DFT results

formula, space group, case, functional, remark, result, experiment
rhombohedral NiZnO2, R-3m, on the lattice of CdNiO2, DFT (PBEsol), -, net magnetic moment μ 0.50 Bohr magnetons per atom, -
hexagonal AlY2P3, P-6m2, -, PET-OMAD-S (machine-learned potential), -, volume per atom 20.4 Å³ per atom, -
rhombohedral WZrLi2O6, R3, -, HSE06@PBE, -, theoretical electronic band gap 5.06 eV, -
trigonal NiCoPtSi6, P3m1, -, DFT (PBE), doubtful: it includes the strain energy of another functional's geometry, formation energy per atom -0.38 eV per atom, -
orthorhombic AuTe2I, Pmma, "+2.4% biaxial strain in the (001) plane, other dimensions held", DFT (PBEsol), doubtful, average DOS within approximately ±0.2 eV of the Fermi level 0.125 states/eV per atom, -
trigonal Al10TiTa, P312, -, PET-OMat-S (machine-learned potential), -, volume per atom 16.3 Å³ per atom, -
Cs2SnI6, Fm-3m, "+2% uniaxial strain along [111], other dimensions held", DFT (PBE), -, mean distance to the closest neighbouring atom 3.213 Å; minimum first-shell distance around Sn 2.913 Å; longest Sn–X distance (X = first-shell neighbor) 2.913 Å, -
hexagonal NbN, P6_3mc, -, DFT (PBEsol), -, mass per unit volume 6.904 g/cc; mean distance to the closest neighbouring atom 1.970 Å; unit-cell edge length a 3.154 Å; length of lattice vector c 5.969 Å; min. NN distance for Nb 1.970 Å, "NbN (fcc, Fm-3m): density 8.47 g/cm³"
tetragonal NiPtFeMn, P4mm, -, PET-OMat-S (machine-learned potential), -, bulk modulus B 179 GPa, -
monoclinic ordered Ga0.6Al0.4P, Cm, -1% uniaxial strain along [100], GFN1-xTB (tight binding), -, volume per atom 21.9 Å³ per atom, -
monoclinic Ti4ZrHfN6, C2/m, -, DFT (PBEsol), -, average DOS within approximately ±0.4 eV of the Fermi level 0.399 states/eV per atom, -
orthorhombic ordered W0.5Mo1.5N, Imm2, +1.6% biaxial strain in the (100) plane, PET-OMat-S (machine-learned potential), -, volume per atom 12.6 Å³ per atom, -
rhombohedral CuIr, R-3m, on the lattice of CoCu, LAK, -, average DOS within approximately ±0.2 eV of the Fermi level 0.944 states/eV per atom; mean Fermi velocity ⟨v_F⟩ 3.914 10⁵ m/s, -
B2NP, Cm, -2.4% uniaxial strain along [001], PBE+D3, -, volume per atom 9.7 Å³ per atom, -
GaBN2, P3m1, -, PET-OMAD-S (machine-learned potential), -, lowest Γ-point phonon frequency excluding acoustic modes (imaginary reported as negative) 256.0 cm⁻¹, -
rhombohedral ordered GaP0.2As0.8, R3m, -, DFT (PBE), -, electron band mass 0.03 m0, -